LDA run on bilayer of α-In2Se3 (fourfold side down) on α-In2Se3 (fourfold side up) in AcBbA AbBcA stacking, at +4% biaxial strain, sites lettered from the bottom, anions in capitals (remark: not checked against measurements) finished: relative energy (AcBbA BcCaB stacking taken as zero) = 114.32 meV per unit cell, vertical distance between the nearest atomic planes of adjacent layers = 3.791 Å